Calculated properties

Task: estimate the transition-state theory on rev-vdW-DF2//r2SCAN+rVV10 result for the reaction Ru(EtCp)(dmpd) → C14H19Ru* + H* (by C-H scission; Ru(EtCp)(dmpd) = (2,4-dimethylpentadienyl)(ethylcyclopentadienyl)ruthenium) at a full inhibitor layer of butylphosphonic acid (bound by BuPO3H2 → PC4H10O3* + ½ H2; 5.7 per nm²), less one molecule per cell, on clean (0001) facet of Ru (10 Pa gas pressure, 1.57 nm² cell) (remark: not checked against measurements; a higher saddle may lie on the way; a product has no bond to the surface, and might desorb; an unconfirmed saddle; the reference layer relaxed to a lower form; with estimated vibrations).
Answer: log10 of the reverse rate constant in s⁻¹ (250 °C) -7.5

Q: What does HSE06 on r2SCAN+rVV10 geometries give for the 180° domain boundary on (11-20) in wurtzite InN (armchair polarity inversion boundary) (remark: not checked against measurements; small changes of the gap are unreliable)?
A: The computed band gap (of a single domain, on the supercell's k-mesh) is 0.72 eV, the computed band gap (with the walls, on the supercell's k-mesh) is 0.76 eV, the valence band edge relative to a single domain's is 0.00 eV and the conduction band edge relative to a single domain's is 0.04 eV.

Q: What does ωB97M-V/C-PCM//B3LYP-D4 with no outer waters and a literature proton hydration energy give for the dissociation of C₇H₆O₂ into H⁺ and C₇H₅O₂⁻ in aqueous solution (ligand, in any protonation state: benzoate) (remark: the same calculation in ωB97M-V/SMD missed its lab check)?
A: The pKa at 25 °C is 8.0.

Task: estimate the r2SCAN on rescaled PBEsol geometries result for a free-standing 0.68 nm thick (111) film of cubic Pt [No. 225] (thickness of 3 atomic planes).
Answer: density of states at the Fermi level 2.29 states/(eV atom)